- ordered RuGe$_{0.4}$Si$_{0.6}$ [P2/m], at the lattice parameters of Co$_5$Ge$_2$Si$_3$: GGA-PBEsol mean nearest-neighbour (NN) spacing 2.404 Å, average Ru-site bond length (first coordination sphere) 2.566 Å
- Mn$_5$ZnGa$_4$ [P4/mmm], (001) in-plane biaxial strain of +2.4%, no out-of-plane cell relaxation: GGA-PBEsol mean nearest-neighbour (NN) spacing 2.626 Å, smallest first-neighbour distance of zinc 2.637 Å, maximum first-shell Zn–neighbour separation r$_{max}$ 2.742 Å
- ordered Ti$_{0.25}$Zr$_{0.75}$Rh [Pmmm], at the lattice parameters of TiZr$_3$Co$_4$: r2SCAN meta-GGA mean nearest-neighbour (NN) spacing 2.615 Å, average Rh-site bond length (first coordination sphere) 2.803 Å
- MgHgCdS$_3$ [P3m1], at the lattice parameters of MgHgZnS$_3$: GGA-PBEsol mean nearest-neighbour (NN) spacing 2.422 Å, mean Cd-site bond distance (CN = 4) 2.456 Å